Ca2ScAg4Ge3 (P-4m2), on the lattice of Ca2ScPd4Ge3 | r2SCAN | incompressibility: 108 GPa
Mo3Au2 (I4/mmm), on the lattice of Nb3Au2 | PBEsol | incompressibility: 126 GPa